Simulation summary

Formula, Symmetry, Case, Method, Remark, Result
ordered Mg₀.₇₅Zn₀.₂₅O, "R-3m, #166", [0001] axis strained uniaxially by -1.5%, HSE06, -, calculated band gap Eg 5.30 eV
ZrCu2, Cmcm, -, r2SCAN, -, volume per atom 15.5 Å3/atom
TiCuPtAl, F-43m, -, r²SCAN-L, -, electronic DOS in a window of about ±0.2 eV centered on the Fermi energy 0.417 states/eV per atom; mean Fermi velocity ⟨vF⟩ 2.659 10⁵ m/s
Ta₂NbSi, "Ama2, #40", -, optB88-vdW, doubtful: the cell and its end members may not have kept one structure, formation energy referenced to the Pm-3n phases of Nb₃Si and Ta₃Si 2.944 meV per atom
Hf₂Nb₂CN₃, "P4/mmm, #123", -, PBEsol, -, lowest ω_opt(Γ) (< 0 if imaginary) 123.9 1/cm; ρph(300 K) in the ab plane 29.17 micro-ohm cm; phonon-limited electrical resistivity ρc at 300 K 24.74 micro-ohm cm; electron-phonon coupling strength λ 1.381; electronic MFP λe (T = 300 K) 2.755 nm
CuAu-type In₀.₅Ga₀.₅P, -, [001] axis strained uniaxially by +0.5%, PBEsol, -, E_strain 0.127 meV per atom; longitudinal stress in uniaxial tension (+) or compression (−) 0.377 GPa
Bi₃SbS₄Br₄, "P1, #1", -, r²SCAN+D3(BJ), -, mass per unit volume 5.936 g/cc; ⟨dNN⟩ 2.711 Å; unit-cell parameter a 6.362 Å; lattice constant b 7.317 Å; c-axis length 7.980 Å; mean bond length at the Sb site for 5-fold coordination 2.795 Å
RuPdCuGa, "Pmmm, #47", -, HSE06, -, calculated band gap Eg 0.00 eV